triclinic Ta$_{4}$BiIn$_{3}$O$_{16}$ (#1) | r2SCAN meta-GGA (remark: doubtful: the cell and its end members may not have kept one structure) | energy relative to the composition-weighted average of BiTaO$_{4}$ and InTaO$_{4}$ in their P$\bar{1}$ forms: 17.51 meV per atom